DFT results

According to r²SCAN, the P–Be complex (P_N–Be_Ga) in alpha-GaN (q = +1, point group C1) has a mean separation of the defect's beryllium atom from 3 neighbouring nitrogen atoms of 1.693 Å and a net integrated spin magnetization of 0 Bohr magnetons.